BSE on r²SCAN predicts that Cu2ZnGeSe2S2 (C2) has a S K-edge linear dichroism of 0.29 Mb and an E_CBM − E_peak for the first S K-edge XANES peak (BSE) of 0.4 eV.